First-principles data

We ran r2SCAN+D3(BJ) on Hf3S4Te2 (C2/m) (+2% equibiaxial strain in (100)) and found that its lowest optical phonon at the zone centre (negative if imaginary) is 48.73 cm⁻¹. When Ta2SiP (P4mm) is calculated with HSE06, the density of states within about 0.2 eV of the Fermi level is 0.380 states/eV per atom and the mean Fermi velocity is 5.663 10⁵ m/s.